Computed values

## PrCuIn [P-62m]
DFT (r2SCAN) results
superconducting gap with the 4f electrons treated as nonmagnetic: 0.046 meV
superconducting penetration depth λ_L (4f moments omitted): 82 nm
coherence length in the absence of 4f local moments: 1100 nm
Sommerfeld constant γ including the electron-phonon factor (1 + λ): 6.3 mJ/(K² mol of formula units)
DOS at E_F summed over both spin channels: 0.62 per eV per atom
ω_p: 2.9 eV